Calculated properties

trigonal In₈P₄As₃Sb (space group P3m1), neutral vacant P site (Va_P) (site 3 of 4), 48-atom simulation cell by PBEsol -> theoretical energy of the lowest unoccupied state relative to the highest occupied state 0.000 eV
TeI4 (space group P-1), neutral Li interstitial, 30-atom cell, I-rich by HSE06+D3(BJ) (remark: doubtful: it includes the strain energy of another functional's geometry) -> formation energy E_f -1.69 eV
orthorhombic AlCu₅AgRh (space group Pmm2) by PBEsol -> density of states N(E) averaged over approximately E_F ± 0.4 eV 0.464 states/eV per atom
YSc3Al2N6 (space group C2/m), neutral N vacancy (next to 3 Al, 2 Sc and 1 Y), 36-atom cell, from the pure elements by MACE-MPA-0 (machine-learned potential) -> formation energy E_f 2.64 eV
rhombohedral PtBa₂Si (space group R3m), neutral vacant Si site (Va_Si), 28-atom simulation cell by HSE06 -> density of states N(E) averaged over approximately E_F ± 0.4 eV 0.637 states/eV per atom
orthorhombic SnPd₂Sr₅ (space group Fmmm) by r2SCAN-L -> density of states N(E) averaged over approximately E_F ± 0.4 eV 0.586 states/eV per atom
rhombohedral Ti₄C₃Bi (space group R3̄m), (112̄0) slab, t_film = 4.7 Å by r2SCAN -> electron work function 3.89 eV
orthorhombic TiAgYS₄ (space group Imma) by HSE06 -> theoretical bandgap 0.81 eV
monoclinic Al₃GaP₃As (space group Pm), neutral vacant As site (Va_As), 32-atom simulation cell by HSEsol (remark: doubtful) -> theoretical max. energy gap near E_F 1.253 eV, net μ_spin per cell 0.003 Bohr magnetons, maximum local spin moment 0.001 Bohr magnetons
rhombohedral SnGe₃Pb₃C₃ (space group R3m) by r2SCAN+rVV10 -> density of states N(E) averaged over approximately E_F ± 0.4 eV 0.366 states/eV per atom
rhombohedral NiAg₂O₂ (space group R3̄m), N-on-O substitution (N_O), x_N = 7.14% by HSE06 -> maximum local spin moment 1.449 Bohr magnetons
rhombohedral Sr₂AsI (space group R3̄m), (112̄0) slab, t_film = 4.6 Å by HISS -> ionization energy 4.05 eV